DFT results

According to r²SCAN+SOC, monoclinic Y4HfZrN6 in C2/m (-3.6% equibiaxial strain in (001), other strain components zero) has a density of states within about 0.4 eV of the Fermi level of 0.174 states/eV per atom, an energy relative to the unstrained cell of 58.89 meV/atom and a mean in-plane stress, positive in tension of -20.97 GPa.